Calculated properties

With r2SCAN+rVV10, we obtain for ScNiP (Pnma) a highest zero-field quadrupole resonance frequency of scandium-45 of 1.27 MHz.